First-principles data

Compound, Space group, Functional, Result
Mg₂NbPd₃, "P4/mmm, No. 123", DFT (r2SCAN), first-neighbor distance r(Mg–Pd) 2.73 angstrom; first-neighbor distance r(Nb–Pd) 2.83 angstrom
ZrCl₃, "C2/m, No. 12", r²SCAN+SOC, VB spin splitting 0.00 meV; linear-in-k valence-band spin-splitting parameter 0.00 eV Å; conduction band spin-splitting energy 0.00 meV; linear spin-splitting coefficient of the conduction band 0.00 eV Å
V₂CrPt₈, "C2/m, No. 12", DFT (r2SCAN), bandgap calculated with spin–orbit coupling (SOC) 0.00 eV
YMg₄Ni, "Pmma, No. 51", DFT (r2SCAN), mean Bader basin volume V_Bader of Y 21.7 Å3; mean Bader basin volume V_Bader of Mg 13.9 Å3; mean Bader basin volume V_Bader of Ni 49.1 Å3